First-principles data

- reaction Ni(dmap)2* + O* → Ni(CH3N(CH3)CH2C(CH3)O)(dmap)* + OH* on Ni(111), dmap: 1-dimethylamino-2-propoxide: RPBE//rev-vdW-DF2 (remark: this method puts whole depositions too far uphill) reaction energy (each species adsorbed separately) 0.26 eV
- surface step AlH(CH3)2* + RuCl4* → AlH(CH3)2Cl* + RuCl3* on the Al/Ru-terminated (110) face of RuAl: r²SCAN+rVV10//rev-vdW-DF2 (remark: this method puts whole depositions too far uphill; the slab's lower magnetic state isn't used) reaction energy (each species adsorbed separately) 0.82 eV
- Rh(C$_{2}$H$_{4}$)$_{2}$(a) → Rh(C$_{2}$H$_{4}$)(a) + C$_{2}$H$_{4}$(a) on the rhodium (100) surface: r²SCAN+rVV10//rev-vdW-DF2 (remark: this method puts whole depositions too far uphill) reaction energy (each species adsorbed separately) 0.04 eV
- clean platinum (111) surface, reaction MoOCl4 → MoOCl3* + Cl* (dissociative adsorption), 1.07 nm² slab cell: RPBE//r²SCAN+rVV10 (remark: not checked against measurements; its electronic state is in doubt; the path was followed in a higher electronic state) reaction energy (from the separated reactants to the product) -0.34 eV
- surface reaction CH$_{2}$CCHC_ads → CH$_{2}$C_ads + CHC_ads on Ir(111) with a C precoverage of 3.9 × 10¹⁴ atoms/cm², simulation cell of 1.03 nm² in the surface plane: RPBE//rev-vdW-DF2 (remark: not checked against measurements; the layer rearranges into a higher form than its reference, and a lower one may exist; the search may have missed a lower arrangement of the layer) reaction energy (each species adsorbed separately) 0.57 eV
- transfer of one H atom from adsorbed cyclo[C(CH$_{2}$CH$_{3}$)CH$_{2}$CH$_{2}$CH$_{2}$CH] to the surface, giving cyclo[C(CH$_{2}$CH$_{3}$)CH$_{2}$CH$_{2}$CHCH]*, on the aluminum-terminated (100) facet of NiAl: RPBE//rev-vdW-DF2 (remark: not checked against measurements) reaction energy (each species adsorbed separately) -0.19 eV
- reaction Zr(CH$_{3}$)$_{2}$* → Zr(CH$_{2}$)(CH$_{3}$)* + H* on Al-terminated D023-ZrAl$_{3}$(110): r²SCAN+rVV10//rev-vdW-DF2 (remark: this method puts whole depositions too far uphill) reaction energy (each species adsorbed separately) 0.13 eV
- monoclinic HfO$_{2}$($\bar{1}$11) hydroxylated to 2.3 terminal OH/nm² and 2.3 bridging OH/nm², reaction O-H* + GaMe3 → O-GaMe2* + CH4 (first ligand exchange), periodic cell with a 1.31 nm² cross section: HSE06-D3(BJ)//r²SCAN+rVV10 (remark: not checked against measurements) reaction energy (from the separated reactants to the separated products, at the best site found) -2.24 eV
- reaction Cu(iPr-amd)* → Cu(CH3CH(CH3)NC(CH2)NCH(CH3)CH3)* + H* on Al/Cu-terminated η2-CuAl(001) (axes b < c < a), iPr-amd: N,N'-diisopropylacetamidinate: optB88-vdW//rev-vdW-DF2 (remark: this method puts whole depositions too far uphill) reaction energy (each species adsorbed separately) 0.04 eV
- the reaction CH2C(CH2)NCH* → CH2C(CH2)N* + CH* on Ni/Si-terminated NiSi(010) (axes b < a < c): r²SCAN+rVV10//rev-vdW-DF2 (remark: not checked against measurements) reaction energy (each species adsorbed separately) -0.67 eV
- NH$_{2}$/NH-terminated β-Si$_{3}$N$_{4}$(0001) (6.0 NH$_{2}$ nm⁻², 6.0 NH nm⁻²), reaction N-SiH(NMe2)2* + NH2 → N-SiH(NH2)(NMe2)* + NMe2 (ligand's substitution by a radical; following N-H* + SiH(NMe2)3 → N-SiH(NMe2)2* + HNMe2; the grafted Si is bonded to one NH of the surface), 1.50 nm² slab cell: HSE06-D3(BJ)//r²SCAN+rVV10 with a CCSD(T) cluster correction (remark: not checked against measurements) reaction energy (from the separated reactants to the separated products) -0.49 eV, reaction energy (from the separated reactants to the adsorbed products, before desorption) -0.88 eV, desorption energy of the gaseous product 0.40 eV
- reaction AlH2(Me-amd)* → AlH(Me-amd)* + H* on Al/Cu-terminated θ-CuAl2(101), Me-amd: N,N'-dimethylacetamidinate: RPBE//rev-vdW-DF2 (remark: this method puts whole depositions too far uphill) reaction energy (each species adsorbed separately) -0.33 eV
- H* + MoF$_{5}$* → HF* + MoF$_{4}$* on Si-terminated Mo$_{5}$Si$_{3}$(110): RPBE//rev-vdW-DF2 (remark: this method puts whole depositions too far uphill) reaction energy (each species adsorbed separately) 0.95 eV
- reaction Al(C2H5)(EtCp)* → Al(EtCp)* + C2H5* on Al-terminated Ni2Al3(10-11): RPBE//rev-vdW-DF2 (remark: this method puts whole depositions too far uphill; an adsorbate's ring lies on the surface, and has nearly left its metal) reaction energy (each species adsorbed separately) -0.60 eV
- HN(CH$_{3}$)$_{2}$(ads) → N(CH$_{3}$)$_{2}$(ads) + H(ads) on tetragonal MoSi$_{2}$(110) (Mo/Si termination): optB88-vdW//rev-vdW-DF2 (remark: not checked against measurements) reaction energy (each species adsorbed separately) 0.30 eV
- the reaction SiFI3* → SiFI2* + I* on Co/Si-terminated CoSi2(110): r²SCAN+rVV10//rev-vdW-DF2 (remark: not checked against measurements) reaction energy (each species adsorbed separately) -1.71 eV